Calculated properties

Au cluster with 5 atoms on Ag(111), no reaction with the surface | DFT (PBEsol) (remark: the same calculation in r2SCAN+rVV10 missed its lab check; a larger cell may hold a lower, longer shape) | energy of the heaped or upright form less the flat-lying form: 0.36 eV
a 2-atom Mn cluster on monolayer MoS2, unreacted with the surface | r²SCAN+rVV10 (remark: this method missed its lab check; rests on an intact structure that is metastable against reacting with the surface) | energy of the heaped or upright form less the flat-lying form: 0.57 eV